crystal  symmetry  system  theory  remark  result  expt.
t-ZrO<sub>2</sub>  -  under an applied pressure of 5 GPa  GW (G₀W₀@PBE)  -  theoretical VBM–CBM gap 5.6 eV  ZrO2 (tetragonal, P42/nmc) at ambient pressure: band gap = 5.8 eV
ordered Hf<sub>0.25</sub>Zr<sub>0.75</sub>O<sub>2</sub>  I-42m  biaxially strained by +0.75% in the (110) plane  PBEsol  -  theoretical smallest valence-to-conduction band gap at the same k-point 4.166 eV  -
R-phase BiFeO<sub>3</sub>  -  biaxially strained by -1.5% in the (0001) plane  PBE  not the ground state  magnetic moment per atom 0.7 Bohr magnetons per atom  BiFeO3 (perovskite): saturation moment per atom = 0.01 μB (in a saturating field, 5 K, weak ferromagnetism of canted antiferromagnet, epitaxial film, SQUID magnetometry)
ordered In<sub>0.5</sub>Ga<sub>0.5</sub>S  P-6m2  -  HSE06@PBE  -  theoretical smallest valence-to-conduction band gap at the same k-point 1.779 eV  -
Tl<sub>2</sub>InSbS<sub>4</sub>  P-42c  -  PBE  -  reciprocal of the direction-averaged inverse hole effective mass 0.634 m0; energy difference ΔE with respect to the I-42m ordered configuration -0.068 meV atom⁻¹  -
PtPdSi<sub>2</sub>  Pmn2<sub>1</sub>  [010] axis strained uniaxially by +1%  PBE  -  a 3.546 Å; lattice parameter b 5.690 Å; c lattice constant 6.054 Å; theoretical density 9.725 g cm⁻³; mean distance to the closest neighbouring atom 2.452 Å; minimum first-shell distance around Si 2.442 Å  -
CSi13  R3  -  GFN1-xTB (tight binding)  -  transverse acoustic velocity v<sub>T</sub> in polycrystalline form 4.824 km/s; θ<sub>D</sub> from the mean sound velocity 589.0 K  -
ordered Cd<sub>0.2</sub>Zn<sub>0.8</sub>Se<sub>0.6</sub>Te<sub>0.4</sub>  R3m  -  PBEsol  -  atomic volume 26 Å³ per atom  -